Within PBEsol, HgP2 (space group Pna21, no. 33) is found to have a polycrystalline shear wave velocity of 2.246 km/s and a Debye temperature from elastic wave velocities of 263.9 K.